First-principles data

## gaseous HfCp(NEtMe)3
PBE0-D3(BJ) results
minimum Hf-C distance from the central atom to a ligand: 2.516 Å
d_max(Hf-C), center to ligand: 2.564 Å
minimum Hf-N distance from the central atom to a ligand: 2.037 Å
d_max(Hf-N), center to ligand: 2.058 Å
intrinsic atomic orbital (IAO) charge of the central Hf atom: 1.33 e
Bader partial charge on the Hf centre: 2.38 e